DFT results

Crystal & Space group & Case & Theory & Remark & Result \\
\hline
VW₃ & Cmmm & (010) surface plane, slab thickness = 11.1 Å & PBEsol & - & calculated energy band gap 0.0 eV \\
InGaS₂ & - & neutral Ga vacancy in a sheet, 36-atom host supercell & PBEsol & doubtful: the moment doesn't fit the electron count, so bands are partly filled on this k-mesh & calculated widest gap in the density of states around EF 1.531 eV; calculated gap between the highest occupied and lowest unoccupied levels 0.000 eV \\